Q: What does PBEsol on HSE06 geometries give for the complex formed by a nitrogen-on-oxygen substitution and a nitrogen-on-oxygen substitution in monoclinic hafnia (charge +2, spin 1, on the O site with 3 Hf at a mean 2.08 Å and the O site with 3 Hf at a mean 2.08 Å, about C1 symmetry, nucleus: O with 3 Hf at 2.06 to 2.11 Å, 2.66 Å from the atom with the most spin, mean of 2 alike)?
A: The a_iso(¹⁷O) is -3.92 MHz, the oxygen-17 anisotropic hyperfine constant b, defined by A∥ = a + 2b is -2.56 MHz, the e²qQ/h for ¹⁷O is -0.66 MHz and the local spin population from Voronoi analysis is 0.031 electrons.

Task: estimate the r2SCAN on HSE06 geometries result for platinum in an interstitial position in alpha-quartz silicon dioxide (charge -1, spin 1/2, about C1 symmetry, nucleus: O with 2 Si at 1.60 to 1.63 Å, 3.17 Å from the atom with the most spin) (remark: this charge is never the stable one; in a test radical the isotropic part was over 25% off the all-electron value).
Answer: a_iso(¹⁷O) -12.2 MHz and oxygen-17 anisotropic hyperfine constant b, defined by A∥ = a + 2b -2.12 MHz

Task: estimate the DD-PBE0 on HSE06 geometries result for Zn on Ga's site in β-Ga2O3 (space group C2/m) (charge 0, spin 1/2, on the Ga site with 4 O at a mean 1.84 Å, about Cs symmetry, nucleus: O with 3 Ga at 1.84 to 1.92 Å, 2.78 Å from the atom with the most spin, mean of 2 alike).
Answer: a_iso(¹⁷O) -2.90 MHz, oxygen-17 anisotropic hyperfine constant b, defined by A∥ = a + 2b -3.85 MHz, e²qQ/h for ¹⁷O 6.87 MHz and local spin population from Voronoi analysis 0.019 electrons

Task: estimate the PBEsol on HSE06 geometries result for the complex formed by a tungsten-on-indium substitution and a zinc-site vacancy in monoclinic IGZO (InGaZnO₄) (space group P2/m, #10) (Ga and Zn ordered in rows, charge +2, spin 1/2, on the In site with 6 O at a mean 2.19 Å, about C1 symmetry, nucleus: O with 1 Zn at 1.99 Å and 3 In at 2.16 to 2.18 Å, 2.92 Å from the atom with the most spin) (remark: not fully relaxed).
Answer: a_iso(¹⁷O) -3.86 MHz, oxygen-17 anisotropic hyperfine constant b, defined by A∥ = a + 2b -8.53 MHz, e²qQ/h for ¹⁷O -0.04 MHz and local spin population from Voronoi analysis 0.051 electrons